DFT results

| Formula | Symmetry | Method | Result |
|---|---|---|---|
| Sr3ZnAl3 | C2/m | r2SCAN | elastic constant C11 54.7 GPa; elastic constant C12 20.2 GPa; elastic constant C13 21.3 GPa; elastic constant C22 55.7 GPa; elastic constant C23 16.2 GPa; elastic constant C33 86.8 GPa |
| Cd2PdCl8 | C2/m | r²SCAN+rVV10 | electron effective mass along the b axis 5.0 m0; electron effective mass at 20° from [101] 13 m0; electron effective mass at 18° from [10−1] 27 m0 |
| Rb2KCuF6 | Fm-3m | r²SCAN shifted to the HSE06 gap | refractive index extrapolated to infinite wavelength 1.50; optical dielectric constant 2.26; refractive index at a wavelength of 589 nm 1.52; V_d 34; E_onset (direct absorption, α = 1/μm) 4.39 eV; theoretical offset of the absorption onset above the band gap 0.00 eV |
| Al3Pu(BO3)4 | C2 | r2SCAN | electron effective mass along the b axis 28 m0; effective mass of electrons at an angle of 2° to the normal of the ab plane 32 m0 |